Computed values

Within PBE, YSc2N3 in Cmcm (-2.25% uniaxial strain along [010]) is found to have a mean electron mass of 0.37 m_e.